First-principles data

According to r2SCAN molecular dynamics, the Sb recoil in Sb2Te3 (tetradymite structure, bonded to 6 Te, 140-atom cell at 0 K, at r2SCAN+rVV10's lattice, kicked along [-1 0.13 0.87 0.07], 18° from pointing at a bonded neighbour, on a line that passes 0.9 Å from the Te atom 2.8 Å ahead) has a largest single-atom E_kin excluding the struck atom, following a recoil of 6.91 eV of 4.2 eV, a largest single-atom E_kin excluding the struck atom, following a recoil of 9.95 eV of 6.3 eV, a largest single-atom E_kin excluding the struck atom, following a recoil of 11.9 eV of 7.6 eV, a largest single-atom E_kin excluding the struck atom, following a recoil of 14.3 eV of 9.2 eV, a largest single-atom E_kin excluding the struck atom, following a recoil of 17.2 eV of 11.1 eV and a largest single-atom E_kin excluding the struck atom, following a recoil of 20.6 eV of 13.2 eV. According to r2SCAN molecular dynamics, the Sb recoil in cubic AlSb (space group F-43m, No. 216) (bonded to 4 Al, 144-atom cell at 0 K, kicked about 3° off [-1-1-1], 3° from pointing at a bonded neighbour, on a line that passes 0.1 Å from the Al atom 2.7 Å ahead) has a largest single-atom E_kin excluding the struck atom, following a recoil of 14.3 eV of 6.5 eV, a largest single-atom E_kin excluding the struck atom, following a recoil of 17.2 eV of 8.0 eV, a largest single-atom E_kin excluding the struck atom, following a recoil of 20.6 eV of 9.9 eV, a largest single-atom E_kin excluding the struck atom, following a recoil of 22.6 eV of 11.1 eV and a largest single-atom E_kin excluding the struck atom, following a recoil of 24.8 eV of 12.5 eV. According to r2SCAN molecular dynamics, a recoiling S atom in WS2 (2H polytype, bonded to 3 W, 150-atom cell at 0 K, at r2SCAN+rVV10's lattice, kicked along [-0.11 -0.89 1 -0.55], 104° from pointing at a bonded neighbour, on a line that passes 1.1 Å from the S atom 4.7 Å ahead) has a largest single-atom E_kin excluding the struck atom, following a recoil of 17.2 eV of 3.6 eV. At the r2SCAN molecular dynamics level, the Si recoil in cubic SiGe (space group F-43m, No. 216) (bonded to 4 Ge, 144-atom cell at 0 K, kicked along [-1 0.15 0.55], 46° from pointing at a bonded neighbour, on a line that passes 1.1 Å from the Ge atom 4.5 Å ahead) shows a largest single-atom E_kin excluding the struck atom, following a recoil of 6.91 eV of 2.0 eV, a largest single-atom E_kin excluding the struck atom, following a recoil of 8.29 eV of 2.4 eV, a largest single-atom E_kin excluding the struck atom, following a recoil of 9.95 eV of 2.5 eV, a largest single-atom E_kin excluding the struck atom, following a recoil of 11.9 eV of 1.7 eV, a largest single-atom E_kin excluding the struck atom, following a recoil of 14.3 eV of 1.8 eV and a largest single-atom E_kin excluding the struck atom, following a recoil of 17.2 eV of 2.8 eV. According to r2SCAN molecular dynamics, the O recoil in InGaZnO4 (layered, Ga/Zn-ordered structure, axes b < a < c, bonded to 2 Ga and 2 Zn, 182-atom cell at 0 K, kicked about 3° off [010], 33° from pointing at a bonded neighbour, on a line that passes 0.2 Å from the O atom 3.3 Å ahead) (remark: may be off, as a trajectory didn't conserve energy well) has a largest single-atom E_kin excluding the struck atom, following a recoil of 17.2 eV of 2.2 eV. At the r2SCAN molecular dynamics level, the W recoil in WSe2 (2H polytype, bonded to 6 Se, 150-atom cell at 0 K, at r2SCAN+rVV10's lattice, kicked along [0.69 0.31 -1 -0.51], 31° from pointing at a bonded neighbour, on a line that passes 1.3 Å from the Se atom 2.2 Å ahead) shows a largest single-atom E_kin excluding the struck atom, following a recoil of 27.1 eV of 8.9 eV and a largest single-atom E_kin excluding the struck atom, following a recoil of 29.7 eV of 9.8 eV.